Calculated properties

Task: estimate the HSE06@PBE result for ordered In0.5Ga0.25Al0.25N (space group Cm, monoclinic) (ε_[100] = +1%, uniaxial).
Answer: calculated band gap 1.7 eV

Q: What does r²SCAN+rVV10 give for SrMn2P2 (strontium manganese phosphide) (space group P-3m1, trigonal) (remark: doubtful: it relaxed to a cell whose proportions differ from the given one's by over 8%)?
A: The calculated band gap is 0.0 eV.

Task: estimate the PBEsol result for InAlO3 (indium aluminum oxide) (space group R32, rhombohedral) (+0.5% equibiaxial strain in (0001)).
Answer: lattice constant a 5.215 Å, lattice constant c 13.53 Å, density 5.933 g/cm³, mean distance to the nearest neighbour 1.975 Å, shortest distance from In to its first shell of neighbours 2.082 Å and longest distance from In to its first shell of neighbours 2.290 Å

Q: What does HSE06 give for LiCaTiH6 (lithium calcium titanium hydride) (space group F-43m, cubic)?
A: The calculated band gap is 0.0 eV.